(101) surface of α-cristobalite SiO$_{2}$ bearing 2.4 trimethylsiloxy and 2.4 OH groups per square nanometer, C atom (in a molecule with no bond to the surface; bonded to 2 H and 2 C; one of 2 alike) of intact adsorbed BuOH, surface coverage 0.61 nm⁻² by r2SCAN ΔSCF on r2SCAN+rVV10 geometries (remark: its lab check passed, but had no case like this; one of several forms of this termination) → C 1s binding energy (referenced to the vacuum level of the adsorbate-free surface, calibrated to one measured line) 289.40 eV